First-principles data

## Na2LiRhH6 [Fm-3m], (110) surface, 5.1 Å film
PBEsol results
surface energy γ: 0.54 J/m²

## Ti2NbCN2 [I4/mmm], (110) surface, 8.6 Å film
HSE06 results
remark: doubtful: it includes the strain energy of another functional's geometry
surface energy γ: 1.43 J/m²